Computed values

With CCSD(T)//ωB97X-D3(BJ), we obtain for gaseous GaMeBr2 (name: dibromo(methyl)gallium) (remark: not checked against measurements) an AIE of 9.93 eV, an adiabatic EA of 1.25 eV and an anion vertical detachment energy of 2.42 eV. Calculations on gaseous SiMe3(NHSiMe3) (name: hexamethyldisilazane (HMDS)) with ωB97X-D3(BJ) yield a ZPE of 6.524 eV.